formula; symmetry; system; method; calculated band gap [eV]; measured
tetragonal SrCuAlN; P4/nmm, No. 129; -; mBEEF; 0.00; -
orthorhombic Ta5V5Cu2; Pmmm, No. 47; 1 + 1 superlattice; HSE06; 0.00; -
orthorhombic GeScBiS2Te2; Imm2, No. 44; 1 + 1 superlattice; HSEsol; 0.00; -
NbS2H; -; two-dimensional structure, two layers, turned 180°, S over S; HSE03; 2.71; -
hexagonal SrNiCuSi; P63mc, No. 186; -; HSE06; 0.00; -
Sb2S2Te; -; sheet, two layers, parallel, S over Sb; r²SCAN+D3(BJ); 1.11; -
triclinic ordered BiTa0.5Nb0.5O4; P-1, No. 2; 2 + 2 superlattice; DD-r²SCANH; 3.78; -
orthorhombic Pd3Se; Cmcm, No. 63; -; LDA; 0.00; -
monoclinic CoIr2PdSi2Ge2; Pm, No. 6; 1 + 1 superlattice; v2-sregTM; 0.00; -
triclinic PTeS2; P1, No. 1; -; B3LYP; 2.30; -
TiGeO4; I41/amd; -; GW (G₀W₀@r²SCAN); 4.53; -
V2CSn MAX phase; -; -; HSE06; 0.00; -
PdTeSe; P3m1; 1 + 1 superlattice; HSE06+D3(BJ); 0.00; -
Ac2H2ClFI2; R3m; 2 + 2 superlattice; HSE03; 2.09; -
CuAu-type NiPt; -; -; LDA; 0.00; Pt0.5Ni0.5 (alloy, disordered fcc, Fm-3m): band gap 0 eV (a metal, no gap)
orthorhombic Pd2NiPtSi2; Pmm2, No. 25; 3 + 3 superlattice; r2SCAN; 0.00; -
full-Heusler MnCo2Al; -; -; PBEsol+DMFT; 0.00; -
tetragonal LaYAl2O6; P4/mmm, No. 123; 2 + 2 superlattice; GW (G₀W₀@HSE06); 5.09; -
NbCu2; Fd-3m; -; HSE06; 0.00; -
orthorhombic ordered MoSi0.5Ge1.5; Amm2, No. 38; -; r²SCAN-L; 0.00; -
RbF; Cmcm; -; HSE06; 8.04; RbF (rock salt, Fm-3m): band gap 10.3 eV (mostly low-temperature values)
monoclinic AgAuP2O4; Pm, No. 6; 1 + 1 superlattice; HSE06+D3; 1.16; -
monoclinic ordered Zr0.5Ti0.5Se0.5Te1.5; Pm, No. 6; -; PBEsol+DMFT; 0.00; -
rhombohedral Ca4CdSnPb; R3m, No. 160; 1 + 1 superlattice; r2SCAN; 0.00; -